Calculated properties

## quartz (silica) (space group P3_221), Zr-Cu pair (Zr_{Si}–Cu_{i}), charge +2, spin 1/2, about C1 symmetry, nucleus: Cu with 4 O at 1.88 to 2.28 Å, part of the defect and with the most spin
DD-PBE0 on HSE06 geometries results
remark: transition-metal guests' couplings missed their lab check; the orbital term is left out, and may be large
dipolar ⁶³Cu hyperfine coupling A_dip (A∥ = A_iso + 2A_dip): 294 MHz

## zincite (zinc oxide), Cu-N pair (CuZn–NO), charge -1, spin 1/2, about C3v symmetry, nucleus: Cu with 1 N at 1.87 Å and 3 O at 2.04 Å, part of the defect and with the most spin
DD-PBE0 on HSE06 geometries results
remark: transition-metal guests' couplings missed their lab check; the orbital term is left out, and may be large
dipolar ⁶³Cu hyperfine coupling A_dip (A∥ = A_iso + 2A_dip): 276 MHz